[DFT (LDA)] ZnGeAs2 (space group R3m): density of electronic states g(E) within roughly 0.2 eV on either side of the Fermi level = 0.154 states/eV per atom, ⟨v_F⟩ = 5.075 10⁵ m/s, energy difference ΔE with respect to the I-42d phase = 58.24 meV per atom
[DFT-PBE] strontium lead niobium oxide (SrPbNb2O6) (space group I-42m): density of electronic states g(E) within roughly 0.2 eV on either side of the Fermi level = 0.340 states/eV per atom
[DFT-PBEsol] hexagonal NiSe: density of electronic states g(E) within roughly 0.2 eV on either side of the Fermi level = 0.616 states/eV per atom, ⟨v_F⟩ = 4.469 10⁵ m/s
[PW91] WCrGe2Si2 (space group Amm2), +2% (100) biaxial strain: density of electronic states g(E) within roughly 0.2 eV on either side of the Fermi level = 0.209 states/eV per atom
[LDA (VWN)] Fe2PCl, isolated sheet, uniaxial strain ε_xx = -0.5%, x ∥ shortest lattice vector (remark: doubtful: the cells may differ in a second way, such as a distortion that only some of them made, so their differences needn't come from the stated change): density of electronic states g(E) within roughly 0.2 eV on either side of the Fermi level = 0.830 states/eV per atom, spin polarisation of the electronic states near the Fermi level = -20.33 %, largest local spin magnetic moment μ_spin = 1.999 μ_B
[DFT-PBEsol] cerium lanthanum cobalt silicide (CeLaCo2Si2) (space group P4mm), +1% (001) biaxial strain (remark: doubtful): density of electronic states g(E) within roughly 0.2 eV on either side of the Fermi level = 1.269 states/eV per atom, spin polarisation of the electronic states near the Fermi level = 71.00 %
[DFT-PBEsol] copper zinc lead sulfide (Cu2ZnPbS4) (space group I-4) (remark: doubtful): density of electronic states g(E) within roughly 0.2 eV on either side of the Fermi level = 0.249 states/eV per atom
[DFT (LDA)] intermetallic Ni3Sn (space group Pmmn) (remark: doubtful): density of electronic states g(E) within roughly 0.2 eV on either side of the Fermi level = 0.617 states/eV per atom
[AM05] intermetallic MgAl (space group R-3m), +0.5% uniaxial deformation along [1-100]: density of electronic states g(E) within roughly 0.2 eV on either side of the Fermi level = 0.414 states/eV per atom, ⟨v_F⟩ = 11.80 10⁵ m/s
[DFT-PBEsol] intermetallic MoAg (space group Cmmm), +1.5% uniaxial deformation along [100]: density of electronic states g(E) within roughly 0.2 eV on either side of the Fermi level = 0.685 states/eV per atom, ⟨v_F⟩ = 5.637 10⁵ m/s
[PBE+D4] FeB-type LaSi (space group Pnma), external pressure of 1 GPa: density of electronic states g(E) within roughly 0.2 eV on either side of the Fermi level = 0.822 states/eV per atom
[DFT-PBEsol] NbMoCN (space group P3m1), +1.5% strain along the [0001] axis, no transverse cell relaxation: density of electronic states g(E) within roughly 0.2 eV on either side of the Fermi level = 0.372 states/eV per atom, ⟨v_F⟩ = 3.301 10⁵ m/s, strain energy = 4.314 meV per atom, σ_uniaxial (tensile > 0) = 9.509 GPa
[DFT-r2SCAN] ordered Zr0.5Ti0.5TaSi2 (space group Pmm2), at the lattice parameters of ZrTiV2Si4: density of electronic states g(E) within roughly 0.2 eV on either side of the Fermi level = 0.421 states/eV per atom
[DFT-r2SCAN] rutile NbO2: density of electronic states g(E) within roughly 0.2 eV on either side of the Fermi level = 0.495 states/eV per atom
[WC] intermetallic W2Cu3Co3 (space group Amm2): density of electronic states g(E) within roughly 0.2 eV on either side of the Fermi level = 0.875 states/eV per atom
[DFT-PBEsol] manganese telluride (MnTe) (space group P63/mmc), external pressure of 6 GPa (remark: doubtful): density of electronic states g(E) within roughly 0.2 eV on either side of the Fermi level = 0.578 states/eV per atom